Li(Zn) (site 1 of 2) in Cd₂Zn₃Se₅ (Cm, monoclinic) (site fraction 1/9) was studied in r2SCAN, where its unit cell dimension a equals 7.145 Å, its unit cell dimension b equals 20.78 Å, its c-axis length equals 4.113 Å, its average distance from the dopant site to its 4 nearest neighbors equals 2.514 Å and its atomic volume change ΔΩ/Ω_0 equals -0.112 %. Pt(Cu) (9-fold site) in Zr₃Cu₄Ge₂ (P31m, trigonal) (site fraction 1/12) was studied in r2SCAN, where its unit cell dimension a equals 6.444 Å, its c-axis length equals 4.019 Å, its average distance from the dopant site to its 9 nearest neighbors equals 2.615 Å and its atomic volume change ΔΩ/Ω_0 equals 1.424 %.